Simulation summary

## A-type La2O3, copper at the lanthanum position, charge +1, spin 1/2, about C1 symmetry, nucleus: La with 7 O at 2.26 to 2.80 Å, 2.75 Å from the atom with the most spin
HSE06 results
remark: a lower, rearranged state exists; the isotropic part lacks core polarization
A_iso(¹³⁹La): -13.3 MHz
anisotropic HF constant b of ¹³⁹La (defined by A∥ = a + 2b): -1.50 MHz